## Ni₃CoGdCa (022̄1) (R3m, no. 160)
DFT (r2SCAN) results
surface energy per unit area: 1.4 J/m^2

## Sn₂Cu₃Sb (101̄3) (P6₃/mmc, no. 194)
DFT (r2SCAN) results
surface energy per unit area: 0.8 J/m^2